Simulation summary

Sc$_5$As$_4$Se (Immm), neutral scandium vacancy defect (Vac$_\text{Sc}$) (site 1 of 3), cell size N$_{atoms}$ = 30 | r2SCAN meta-GGA | mean density of states in a window of roughly ±0.4 eV centred on E$_F$: 0.129 states/eV per atom
AuCu2Sn3 (P-3m1), neutral O interstitial, 36-atom cell | optB88-vdW | mean density of states in a window of roughly ±0.4 eV centred on E$_F$: 0.340 states/eV per atom
yttrium arsenide Y$_5$As$_3$ (P6$_3$/mcm) | BLYP | mean density of states in a window of roughly ±0.4 eV centred on E$_F$: 0.730 states/eV per atom
lanthanum platinum gallium nitride LaPtGaN (P4/nmm), neutral gallium on the platinum site (Ga$_\text{Pt}$), cell size N$_{atoms}$ = 32 | TPSS | mean density of states in a window of roughly ±0.4 eV centred on E$_F$: 0.338 states/eV per atom
calcium yttrium nickel arsenide CaYNi$_2$As$_2$ (P6$_3$/mmc), neutral yttrium vacancy defect (Vac$_\text{Y}$), cell size N$_{atoms}$ = 36 | r²SCAN+rVV10 | mean density of states in a window of roughly ±0.4 eV centred on E$_F$: 0.586 states/eV per atom
La$_3$N$_2$S (P$\bar{3}$m1), neutral carbon at an interstitial site (C$_\text{i}$), cell size N$_{atoms}$ = 24 | GGA-PBEsol | mean density of states in a window of roughly ±0.4 eV centred on E$_F$: 0.225 states/eV per atom
copper gallium oxide CuGa$_5$O$_8$ (F$\bar{4}$3m), neutral oxygen vacancy defect (Vac$_\text{O}$) (next to 1 Cu and 3 Ga), cell size N$_{atoms}$ = 28 | GGA-PBEsol | mean density of states in a window of roughly ±0.4 eV centred on E$_F$: 0.239 states/eV per atom | net magnetic moment of the simulation cell (spin only): 0.000 Bohr magnetons | highest spin moment of any atom: 0.000 Bohr magnetons
In-Au-Sn-Bi compound In$_4$Au$_3$SnBi (P3m1), gallium-on-indium substitution (Ga$_\text{In}$) (site 4 of 4), substituted fraction x = 1/16 | HSE06 hybrid DFT | mean density of states in a window of roughly ±0.4 eV centred on E$_F$: 0.311 states/eV per atom